{"compound": "rhombohedral LiCoOSe", "space_group": "R3m", "system": "pressurized to 3 GPa", "method": "PBE+U", "average electron effective mass [mₑ]": 2.24}
{"compound": "trigonal HfTi3Nb2N6", "space_group": "P3m1", "method": "DFT (PBE)", "remark": "doubtful: it includes the strain energy of another functional's geometry", "enthalpy of formation [eV atom⁻¹]": -1.53}
{"compound": "orthorhombic KIn2Cl3", "space_group": "Immm", "method": "DFT (PBE)", "remark": "doubtful", "average electron effective mass [mₑ]": 0.50}
{"compound": "rhombohedral Ti2Si4C5", "space_group": "R-3m", "method": "rVV10", "average volume per atom [Å^3/atom]": 11.0}
{"compound": "ScInN2", "space_group": "C2/m", "system": "+1% biaxial strain in the (001) plane", "method": "DFT (PBEsol)", "remark": "doubtful", "average electron effective mass [mₑ]": 0.17}
{"compound": "LiCdAuSn", "space_group": "F-43m", "method": "DFT (PBEsol)", "remark": "doubtful", "⟨vF⟩ [10⁵ m/s]": 10.19}
{"compound": "monoclinic CoNi2Cu3", "space_group": "Cm", "method": "DFT (PBEsol)", "near-Fermi-level density of states (DOS, window half-width ≈ 0.2 eV) [states/eV per atom]": 1.315, "spin polarization near the Fermi level [%]": -71.80, "largest on-site spin moment [μ_B]": 1.600}
{"compound": "tetragonal YBiV2O8", "space_group": "I-4", "method": "DFT (PBE)", "directional harmonic mean hole mass ⟨1/mh*⟩⁻¹ [mₑ]": 1.494}
{"compound": "tetragonal ordered ZnS0.25Se0.75", "space_group": "P4/mmm", "method": "DFT (PBEsol)", "near-Fermi-level density of states (DOS, window half-width ≈ 0.2 eV) [states/eV per atom]": 0.301}
{"compound": "rhombohedral NbMoCSi", "space_group": "R3m", "system": "-1.2% equibiaxial strain in (11-20)", "method": "PET-MAD-S 1.6 (machine-learned potential)", "average volume per atom [Å^3/atom]": 13.4}
{"compound": "inverse Heusler Mn2CoAl", "space_group": "F-43m", "system": "+1.6% equibiaxial strain in (001)", "method": "DFT (PBEsol)", "remark": "doubtful", "magnetic moment per atom [Bohr magnetons per atom]": 0.50, "lab value": "unstrained Mn2CoAl (inverse Heusler, F-43m): saturation moment per atom = 0.487 μB (arc-melted)"}
{"compound": "trigonal WReS4", "space_group": "P-3m1", "method": "PBE+D3(BJ)", "average volume per atom [Å^3/atom]": 17.1}